First-principles data

HSE06 predicts that manganese at the molybdenum position in 3R-molybdenum(IV) sulfide (remark: this method missed its lab check on levels) has a PL band width W(300 K) for electron capture by the 0 state of 0.19 eV.